Calculated properties

KCoSe<sub>2</sub> in R3m
functional: BLYP
theoretical E<sub>g</sub> (direct): 0.682 eV

ScAl<sub>3</sub>Ir<sub>4</sub> in Im-3m
functional: PBEsol
volume: 14.0 A^3/atom